- the gas-phase protolysis Rh(CH3O)2Cl + CH3OH → Rh(CH3O)3 + HCl: ωB97X-D3(BJ) distance between the newly bonded Rh and O atoms in the first product 1.83 Å, Rh-O Mayer BO (bond formed, product 1) 0.88, Hirshfeld stockholder charge on the first product's rhodium atom 0.53 e, r_H–Cl (new bond in product 2) 1.28 Å, Mayer bond order of the second product's new hydrogen–chlorine bond 0.99
- product complex of the gas-phase ligand exchange Rh(hfac)(CO)2 + SiH(CH3)3 → RhH(CO)2 + Si(CH3)3(OC(CF3)(CHC(CF3)(O))), singlet; hfac: hexafluoroacetylacetonate: ωB97X-D3(BJ) Rh-O bond length (bond that breaks during the reaction) 2.16 Å, MBO(Rh–O) for the bond broken during the reaction 0.20, Si-H bond length (bond that breaks during the reaction) 3.67 Å, MBO(Si–H) for the bond broken during the reaction 0.00, d(Rh–H) for the bond formed by the reaction 1.61 Å, Rh-H MBO (bond formed on reaction) 0.79